DFT results

| Formula | System | Theory | Remark | Result |
|---|---|---|---|---|
| m-HfO2 | mercury-on-hafnium substitution (Hg_Hf), spin magnetic moments of 1 and 0 μB in charge states -1 and -2, respectively | DD-r²SCAN | the host also self-traps holes; such values missed their lab check | spectral width of the emission at T = 0 K (h⁺ capture, initial q = -2) 0.40 eV |
| reaction cyclo[CH2CH2CH2CH2CH2]* → cyclo[CH2CH2CH2CH2CH]* + H* on Mo/N-terminated β-Mo2N(001) | - | harmonic transition-state theory on RPBE//rev-vdW-DF2 | - | 300 °C reverse rate constant per site at unit coverages, log10(k/s⁻¹) 7.1; base-10 logarithm of the reactive sticking coefficient at 300 °C -13.3 |
| imidazole adsorbed on β-Si3N4(0001) with 6.0 NH2 and 6.0 NH per nm² | adsorbed as the whole molecule, 0.67 per square nanometre | rev-vdW-DF2//r²SCAN+rVV10 | not checked against measurements | adsorbate binding energy E_b (more negative = stronger binding) -0.52 eV |
| NH2 adsorbed on Ir(111) with a precoverage of 3.9 NH nm⁻² | periodic surface cell of 1.03 square nanometres | rev-vdW-DF2 | this method missed its lab check on clean surfaces; the layer has a lower arrangement that the search missed; the search may have missed a lower arrangement of the layer | formation energy ΔE_f with respect to gaseous NH3 and H2 -0.08 eV; ΔE_ads relative to the clean surface (positive = weaker adsorption) 0.42 eV |
| gas-phase reaction Ge2H6 → GeH(GeH3) + H2 | - | ωB97M-V//PBE0-D3(BJ) | this method missed its lab check | enthalpy of activation, ΔH‡, at T = 298 K for one step 189.8 kJ mol⁻¹; Gibbs activation energy of the one-step reaction at 298 K and 1 bar 183 kJ mol⁻¹; Gibbs activation energy of the one-step reaction at 500 K and 1 bar 179 kJ mol⁻¹; Gibbs activation energy of the one-step reaction at 700 K and 1 bar 174 kJ mol⁻¹ |
| amorphous indium zinc oxide with an atomic In:Zn ratio of 1:2 | Zn atom (bonded to 4 O at 1.91 to 2.07 Å), pristine, quenched model 1 | HSE06 on r²SCAN geometries | such values missed their lab check; a learned potential made the glass; the sign means little, as η is near 1 | nuclear quadrupole coupling constant C_Q of ⁶⁷Zn -20.6 MHz |
| gaseous Nb(NtBu)F | name: (tert-butylimido)fluoroniobium | binary-encounter-Bethe (BEB) theory on Hartree-Fock orbitals with an ωB97M-V threshold | not checked against measurements; Hartree-Fock's electronic state may differ from DFT's | 8 eV total electron ionisation (EI) cross-section 0.187 Å²; 10 eV total electron ionisation (EI) cross-section 0.633 Å²; 12 eV total electron ionisation (EI) cross-section 1.36 Å²; 15 eV total electron ionisation (EI) cross-section 2.88 Å²; 20 eV total electron ionisation (EI) cross-section 6.60 Å²; 30 eV total electron ionisation (EI) cross-section 12.1 Å² |
| amorphous Ta2O5 film surface with an areal OH density of 4.7/nm² | reaction O-H* + Ru(EtCp)2 → O-Ru(EtCp)* + EtCpH (Ru(EtCp)2 = bis(ethylcyclopentadienyl)ruthenium) at a full inhibitor layer of ethanol (bound by EtOH + OH* → C2H5O* + H2O; 4.7 per nm²), less one molecule per cell,, cell footprint 1.27 nm², gas pressure set to 10 Pa | transition-state theory on r²SCAN+rVV10 | not checked against measurements; from a constrained structure, not a true saddle; one patch of a glass that a learned potential made; the slab has a lower form; with estimated vibrations | Arrhenius parameter E_a for the rate constant from the adsorbed state at 250 °C 1.72 eV; log10(A / s⁻¹) for the reaction from the adsorbed state at 250 °C 12.0; decadic logarithm of the rate coefficient in s⁻¹ for reaction out of the adsorbed state at 250 °C -4.5; log10(k_−1/s⁻¹) for the reverse step at 250 °C 9.8; log10 of the reactive uptake coefficient at 250 °C -15.6 |
| gaseous Ni(CNMe) | name: (methyl isocyanide)nickel | ωB97X-D3(BJ) | - | zero-point vibrational energy (ZPVE) 1.286 eV; lowest vibrational frequency in the harmonic approximation 98 1/cm; maximum harmonic vibrational wavenumber 3146 1/cm |
| Co at the coincidence-lattice interface between Ir(111) and Si-terminated 3C-SiC(111) | 0.77 nm² of interface per solute atom, surface cell ratio 4:3, relative rotation 30°, residual SiC strain 1.9% / 1.9% | RPBE | the same calculation in r2SCAN missed its lab check; an idealized interface, with no sites tried inside the SiC; the conductor would break within itself first | ΔW_sep per solute atom (Rice-Wang), solute on the Ir fracture surface, negative for embrittlement -0.06 eV |
| gaseous InCl(OEt) | name: chloro(ethoxo)indium | CCSD(T)//ωB97X-D3(BJ) | not checked against measurements; the ion is at best metastable | adiabatic ionization energy 7.54 eV |
| nitrided SiO2 film on the Si(001) substrate | O atom (bonded to 2 Si at 1.63 to 1.64 Å with an angle of 142°; 3.2 Å from the defect's centre; 1.7 Å into the amorphous SiO2 from the interface) at a Si dangling bond (backed by three Si, a model of the Pb1 centre) (charge 0; spin moment 1 μB; 0.6 Å into the Si from the interface) in a stack | r²SCAN ΔSCF on HSE06 geometries | atoms' shifts narrowly missed their lab check; one small model of the interface; the mean of any spin-split line | O 1s chemical shift from the average binding energy in the bulk-like region of the amorphous SiO2 in the absence of the defect -0.55 eV |